Computed values

When Sr2YBiO6 (P21/c) is calculated with r²SCAN, the electron–phonon contribution to dE_g/dT near 300 K (r2SCAN phonons, no thermal expansion) is -0.868 meV/K.